Calculated properties

When Hf3Pt2SSe9 (P3m1) (+1% uniaxial strain along [1-100]) is calculated with rev-vdW-DF2, the calculated band gap Eg is 0.2 eV. We ran PBEsol on KAuCl2 (potassium gold chloride) (P63/mmc) and found that its calculated band gap Eg is 3.6 eV. We ran PBEsol on the Sc-In-Al compound Sc2InAl (P4/mmm) and found that its calculated band gap Eg is 0.0 eV. When KLiTe (potassium lithium telluride) (P-6m2) (on the lattice of KLiSe) is calculated with PBEsol, the calculated band gap Eg is 2.1 eV. When CsKZrF6 (cesium potassium zirconium fluoride) (P312) (-4.5% biaxial strain in the (10-10) plane, other dimensions held) is calculated with HSE06, the calculated band gap Eg is 9.1 eV. We ran PBEsol+DMFT on 1T-MnSe2 (+2.25% biaxial strain in the (0001) plane) and found that its calculated band gap Eg is 0.0 eV. When the Ta-W compound Ta4W (I4/m) is calculated with r2SCAN, the calculated band gap Eg is 0.0 eV. We ran GW (G0W0@r2SCAN) on K5PS (P4/mmm) and found that its calculated band gap Eg is 1.7 eV. When La4Si3GeO14 (Pm) is calculated with r2SCAN+rVV10, the calculated band gap Eg is 5.1 eV. When Ba2SrBr6 (P-62m) is calculated with r2SCAN, the calculated band gap Eg is 4.2 eV. When the Co-Mn-Sn compound Co2MnSn (Fm-3m) is calculated with HSE12s, the calculated band gap Eg is 0.0 eV. We ran BEEF-vdW on FeCuN (iron copper nitride) (P4/nmm) and found that its calculated band gap Eg is 0.0 eV. When HfZrSe2Te2 (C2/m) (-2.4% biaxial strain in the (100) plane) is calculated with r2SCAN+D3(BJ), the calculated band gap Eg is 0.0 eV. When Ge5Si (P3m1) is calculated with PBEsol+SOC, the calculated band gap Eg is 0.2 eV. When HgMn3S2Te2 (R3m) (on the lattice of HgZn3S2Te2) is calculated with HSE06 (remark: doubtful), the calculated band gap Eg is 0.6 eV. When ZrRuS (zirconium ruthenium sulfide) (F-43m) is calculated with HSE06, the calculated band gap Eg is 0.7 eV. We ran r2SCAN on Li6AsSb (P-6m2) and found that its calculated band gap Eg is 0.8 eV. When BaY2S2Se2 (Cccm) (on the lattice of BaIn2S2Se2) is calculated with r2SCAN0, the calculated band gap Eg is 3.8 eV. We ran HSE06 on MnRu4Ga3 (R-3m) (remark: not the ground state) and found that its calculated band gap Eg is 0.0 eV. When 2H delafossite AuAlO2 is calculated with LAK, the calculated band gap Eg is 1.0 eV. We ran HSE12 on Ru2CoAl3 (P4/mmm) and found that its calculated band gap Eg is 0.0 eV. When Pb3Zn2Se5 (lead zinc selenide) (R3m) (-1% biaxial strain in the (0001) plane) is calculated with DD-RSH-CAM, the calculated band gap Eg is 1.3 eV. When Ti3Mo2Al (P4/mmm) is calculated with r2SCAN+SOC, the calculated band gap Eg is 0.0 eV. We ran HSE06 on RbLiBr2 (rubidium lithium bromide) (P4/nmm) and found that its calculated band gap Eg is 5.0 eV. When the Mg-Ag-Zn compound Mg3AgZn2 (P4/mmm) is calculated with HSE12+SOC, the calculated band gap Eg is 0.0 eV. We ran rVV10 on Mo2SSe2Te (Pm) (+2% biaxial strain in the (001) plane) and found that its calculated band gap Eg is 0.5 eV. When InNbO4 (indium niobium oxide) (F-43m) is calculated with HSE06, the calculated band gap Eg is 6.0 eV. When Pb2Zn3STe4 (R3m) is calculated with HSE06, the calculated band gap Eg is 0.9 eV. When the Sr-Ag compound SrAg5 (F-43m) (at 0.5 GPa) is calculated with OFR2, the calculated band gap Eg is 0.0 eV. We ran r2SCAN on AuGaSe2O8 (C2/m) (remark: doubtful: two programs disagree under PBEsol) and found that its calculated band gap Eg is 1.6 eV. Measurements on BN (phase not stated) find a band gap of 6.4 eV (300 K, indirect). We ran GW (G0W0@PBEsol) on w-BN and found that its calculated band gap Eg is 6.7 eV. We ran DSH on Sn2O3 (R-3) and found that its calculated band gap Eg is 3.9 eV.